Calculated properties

## isolated Ru atom on substrate-free 1T-PtS₂ single layer with a cross-layer S vacancy pair on nearest-neighbour top and bottom sites
rev-vdW-DF2 on r²SCAN+rVV10 geometries results
remark: the same calculation in r2SCAN+rVV10 missed its lab check; the empty opening is metastable; a lower state that displaces an atom of the sheet isn't counted
E_b at the lowest-energy site, relative to the free atom (positive = bound): 4.85 eV
energy relative to an adatom on the pristine sheet at its deepest site: -1.20 eV

## single Cr atom on freestanding graphene containing a C monovacancy at 6% biaxial tension
RPBE on r²SCAN+rVV10 geometries results
remark: the same calculation in r2SCAN+rVV10 missed its lab check
E_b at the lowest-energy site, relative to the free atom (positive = bound): 6.84 eV
E_TS (through-sheet penetration, free atom = 0): -5.62 eV
energy relative to an adatom on the pristine sheet at its deepest site: -6.52 eV
energy at the top of the pass-through path measured from the adatom state on the pristine monolayer: -5.30 eV

## single B atom on a pristine freestanding hexagonal SiO₂ bilayer
rev-vdW-DF2 on r²SCAN+rVV10 geometries results
remark: barely checked against measurements
binding energy E_b at the lowest-energy site (with respect to the isolated atom, positive for binding): 0.36 eV

## single Ga atom on suspended graphene with a one-ring pore (six C atoms removed) and O substituted at its 6 rim sites
HSE06+rVV10 on r²SCAN+rVV10 geometries results
remark: the same calculation in r2SCAN+rVV10 missed its lab check
E_b at the lowest-energy site, relative to the free atom (positive = bound): 1.04 eV
energy relative to an adatom on the pristine sheet at its deepest site: -0.04 eV